DFT results

Calculations on Ti2Sn in #194 with DFT-r2SCAN yield a density of states within about 0.4 eV of the Fermi level of 0.783 states/eV per atom. Calculations on a slab cut parallel to the (11-20) plane of RbMgCrBr6 (about 10 Å thick, with I for the outermost Br) with sX-LDA yield an ionization potential of 6.85 eV. With DFT-r2SCAN, we obtain for a neutral W vacancy in TiNbWRu in Pmmm (32-atom cell, from the pure elements) a formation energy of 1.86 eV. With PET-OMat-S (machine-learned potential), we obtain for the (100) facet of tetragonal Heusler Rh2CoSb (3.9 Å film) a surface energy of 1.51 J/m². Calculations on the (100) facet of Cs2PbF2Cl2 in #139 (9.7 Å film) with N12-SX yield an electron affinity of 1.12 eV. Calculations on the (110) facet of Fe2AlSi in #123 (3.9 Å film) with DFT (LDA) yield a computed band gap of 0.00 eV. Calculations on the (100) facet of CaCu2Al2 in #139 (8.3 Å film) with DFT (LDA) (remark: doubtful) yield a density of states within about 0.2 eV of the Fermi level of 0.505 states/eV per atom. Calculations on a 2D sheet of NbWSSe3 in #31 (3 layers) with DFT (LDA) (remark: doubtful) yield a work function of 5.80 eV. Calculations on EuAgCuGe2 in F222 with TM yield a net magnetic moment of 1.35 μB per atom. Calculations on the (110) surface of Hf8C2N3 in C2/m (11.0 Å film) with TM yield a density of states within about 0.2 eV of the Fermi level of 0.640 states/eV per atom. Calculations on the (010) facet of TaNbO5 in #11 (9.6 Å film) with SCAN yield a computed smallest direct gap of 2.441 eV. With DFT-r2SCAN, we obtain for neutral tellurium on the cadmium site (Te_Cd) (site 3 of 4) in Cd2Zn2Se3Te in #6 (32-atom cell, from the pure elements) a formation energy of 3.29 eV. Calculations on a substitutional fluorine impurity at the oxygen site (F_O) (site 1 of 3) in LiBa5Nb4O15 in #166 (1 in 15) with DFT-HSE06 yield a substitution energy of 0.59 eV. Calculations on a substitutional iron impurity at the copper site (Fe_Cu) in NiAs-type SnCu (1 in 16) with DFT-PBEsol yield a density of states within about 0.4 eV of the Fermi level of 0.379 states/eV per atom, a spin polarisation near the Fermi level of -13.56 %, a net spin moment of the cell of 1.028 μB and a largest spin moment on one atom of 1.282 μB. With HSEsol, we obtain for Ti3Ni4 in #148 a density of states within about 0.4 eV of the Fermi level of 0.505 states/eV per atom. Calculations on the (010) facet of CoRhAs2 in #11 (7.0 Å film) with DFT-PBEsol (remark: doubtful) yield a density of states within about 0.2 eV of the Fermi level of 0.630 states/eV per atom.